{"formula": "Ga2AlB2N5", "sg": "Imm2, No. 44", "case": "+5.4% shear strain between [010] and [001]", "xc": "DFT-PBEsol", "calculated band gap [eV]": 2.8}
{"formula": "C6H10Cl4N4Pt", "sg": "P-1, No. 2", "case": "at 0.5 GPa", "xc": "HSE06+D3", "calculated band gap [eV]": 3.9}
{"formula": "ordered Sc2Te0.5Se2.5", "sg": "C2, No. 5", "case": "+1.2% uniaxial strain along [100]", "xc": "hybrid DFT (HSE06)", "calculated band gap [eV]": 1.7}
{"formula": "ZnIr2Ge", "sg": "Fm-3m, No. 225", "xc": "hybrid DFT (HSE06)", "calculated band gap [eV]": 0.0}
{"formula": "C18H10Cl2Sb2O4", "sg": "P2_1/c, No. 14", "xc": "optB86b-vdW", "calculated band gap [eV]": 0.0}
{"formula": "InGaB2As4", "sg": "P1", "case": "+1.5% biaxial strain in the (001) plane", "xc": "evGW0@r2SCAN", "calculated band gap [eV]": 0.4}
{"formula": "C6H3Cl3", "sg": "C2/c", "xc": "HSE06+D3", "calculated band gap [eV]": 4.9}
{"formula": "SrBi2TiO6", "sg": "R3, No. 146", "xc": "TPSSh", "calculated band gap [eV]": 3.8}
{"formula": "WCo2Ni2Al5", "sg": "R3m, No. 160", "xc": "hybrid DFT (HSE06)", "calculated band gap [eV]": 0.0}
{"formula": "Ba4HfSn2RuO12", "sg": "R-3m", "xc": "hybrid DFT (HSE06)", "calculated band gap [eV]": 2.3}
{"formula": "Mg2Ta2O7", "sg": "C2/m, No. 12", "case": "on the lattice of Mg2V2O7", "xc": "DFT (r2SCAN)", "calculated band gap [eV]": 3.9}
{"formula": "Pb3HfMn2O9", "sg": "P-3m1, No. 164", "xc": "hybrid DFT (HSE06)", "calculated band gap [eV]": 2.4}
{"formula": "barium tetragermanate", "sg": "P321, No. 150", "case": "-1.6% biaxial strain in the (11-20) plane", "xc": "HSE03", "calculated band gap [eV]": 5.0}
{"formula": "Ti2Pd3NiGe3", "sg": "Amm2, No. 38", "case": "+1.5% biaxial strain in the (001) plane", "xc": "rev-vdW-DF2", "calculated band gap [eV]": 0.0}
{"formula": "Pd7AgCuSn3", "sg": "Imm2, No. 44", "case": "on the lattice of Ni7AgCuSn3", "xc": "hybrid DFT (HSE06)", "calculated band gap [eV]": 0.0}
{"formula": "Cr2N", "sg": "I41/amd", "xc": "r2SCAN+rVV10", "calculated band gap [eV]": 0.0, "experiment": "Cr2N (P-31m): band gap 0 eV (metallic, no gap)"}